DFT results

| Formula | Symmetry | System | Method | Result |
|---|---|---|---|---|
| monoclinic Pb<sub>3</sub>Sn<sub>2</sub>Se<sub>2</sub>Te<sub>3</sub> | No. 12 | - | r2SCAN meta-GGA | orientationally averaged effective hole mass (harmonic average) 0.091 m0 |
| hexagonal Pd<sub>6</sub>SnTe<sub>2</sub> | No. 189 | - | DFT-LDA | computed band gap E<sub>g</sub> 0.00 eV |
| (11-20) trigonal CeTi<sub>2</sub>O<sub>6</sub> surface | No. 162 | d<sub>slab</sub> = 7.6 Å | r2SCAN meta-GGA | electron affinity χ 5.27 eV |
| Ta3Mo | Immm | - | PET-OMat-S (machine-learned potential) | heat of formation -0.10 eV atom⁻¹ |